Q: What does PBE+D3(BJ) give for a nanosheet of orthorhombic WVS3Te in #31 (1 layer)?
A: The mean NN distance is 2.423 angstrom, the out-of-plane distance between the outermost atoms is 3.418 angstrom, the unit-cell parameter a is 3.257 angstrom and the b-axis lattice constant is 5.611 angstrom.

Q: What does GGA-PBEsol give for the (11-20) surface of TaAs in P-6m2 (6.8 Å film)?
A: The mean NN distance is 2.560 angstrom, the film thickness t from the outermost nuclear positions is 5.703 angstrom and the separation of the closest pair of atoms is 2.530 angstrom.

Task: estimate the PBE+D3(BJ) result for a nanosheet of trigonal In2GaS4 in #156 (2 layers).
Answer: mean NN distance 2.459 angstrom, out-of-plane distance between the outermost atoms 22.29 angstrom and avg. interlayer spacing 12.62 angstrom

Task: estimate the PBE+D3(BJ) result for a nanosheet of orthorhombic Cu2WS2Se2 in #42 (2 layers).
Answer: mean NN distance 2.298 angstrom, out-of-plane distance between the outermost atoms 7.867 angstrom and avg. interlayer spacing 5.128 angstrom

Task: estimate the GGA-PBEsol result for the (110) face of cubic calcium chloride (CaCl2) in #225 (9.4 Å film).
Answer: mean NN distance 2.729 angstrom, film thickness t from the outermost nuclear positions 7.254 angstrom and separation of the closest pair of atoms 2.679 angstrom

Task: estimate the rVV10 result for a sheet of MoPtS3Se in Pm (3 layers).
Answer: mean NN distance 2.427 angstrom, out-of-plane distance between the outermost atoms 16.41 angstrom and avg. interlayer spacing 6.291 angstrom

Q: What does PBE+D3(BJ) give for a nanosheet of monoclinic BiVSe4 in #10 (1 layer) (remark: doubtful: the cell's symmetry or starting geometry may have kept it from a lower structure)?
A: The mean NN distance is 2.556 angstrom.

Task: estimate the GGA-PBEsol result for the (100) face of orthorhombic RuVO4 in #65 (6.5 Å film).
Answer: mean NN distance 1.853 angstrom, film thickness t from the outermost nuclear positions 5.817 angstrom and separation of the closest pair of atoms 1.771 angstrom

Q: What does GGA-PBE give for the (010) face of orthorhombic ordered PtGe0.5Si0.5 in #26 (12.1 Å film)?
A: The mean NN distance is 2.420 angstrom, the film thickness t from the outermost nuclear positions is 10.68 angstrom and the separation of the closest pair of atoms is 2.341 angstrom.

Task: estimate the LDA result for the (100) face of tetragonal SrAg2Sn2 in #139 (6.9 Å film).
Answer: mean NN distance 2.817 angstrom, film thickness t from the outermost nuclear positions 5.108 angstrom and separation of the closest pair of atoms 2.647 angstrom

Task: estimate the GGA-PBEsol result for a (110) surface slab of tin (Sn) (about 10 Å thick, with In for the outermost Sn).
Answer: mean NN distance 3.028 angstrom, out-of-plane distance between the outermost atoms 8.300 angstrom and substituent–host nearest-neighbor distance in the film 3.030 angstrom

Task: estimate the GGA-PBE result for the (110) face of tetragonal NiCuAl2 in #123 (4.1 Å film).
Answer: mean NN distance 2.495 angstrom, film thickness t from the outermost nuclear positions 2.155 angstrom and separation of the closest pair of atoms 2.464 angstrom

Q: What does GGA-PBEsol give for the (110) face of rock salt silver(I) chloride (9.6 Å film)?
A: The mean NN distance is 2.657 angstrom, the film thickness t from the outermost nuclear positions is 7.747 angstrom and the separation of the closest pair of atoms is 2.611 angstrom.

Q: What does GGA-PBE give for the (010) face of monoclinic silicon dioxide (SiO2) in #9 (13.2 Å film)?
A: The mean NN distance is 1.592 angstrom, the film thickness t from the outermost nuclear positions is 12.09 angstrom and the separation of the closest pair of atoms is 1.536 angstrom.

Q: What does r²SCAN give for the (11-20) face of hexagonal aluminum monoxycarbide (Al2CO) in #187 (6.9 Å film)?
A: The mean NN distance is 1.917 angstrom, the film thickness t from the outermost nuclear positions is 5.535 angstrom and the separation of the closest pair of atoms is 1.869 angstrom.

Task: estimate the GGA-PBE result for the (100) surface of VTiO4 in Cmmm (9.8 Å film).
Answer: mean NN distance 1.869 angstrom, film thickness t from the outermost nuclear positions 8.984 angstrom and separation of the closest pair of atoms 1.783 angstrom